Computed values

O12 Pb1 Sb4 Sr1 [P-31m]
functional: SevenNet-l3i5 (machine-learned potential)
minimum optical phonon frequency ω_min at the Γ point (imaginary modes negative): 58.14 cm-1

NbMoRu6 [P4/mmm], +2% biaxial strain in the (001) plane
functional: r2SCAN meta-GGA
average DOS within approximately ±0.2 eV of the Fermi level: 1.020 states/eV per atom
energy difference ΔE with respect to the unstrained lattice: 13.98 meV/atom
average in-plane normal stress (+ tensile, − compressive): 7.430 GPa

half-Heusler MgAuSn [F-43m]
functional: DFT (PBE)
average DOS within approximately ±0.2 eV of the Fermi level: 0.352 states/eV per atom
mean carrier speed at the Fermi energy: 9.700 10⁵ m/s
unscreened plasma energy averaged over polarisation directions: 6.365 eV
mean ρ0 × λ over crystal directions: 12.65 10⁻¹⁶ Ω m²

Sr2ZrSnO6 [I4/m], +1% biaxial strain in the (110) plane
functional: HSE06 hybrid DFT
theoretical energy band gap: 5.81 eV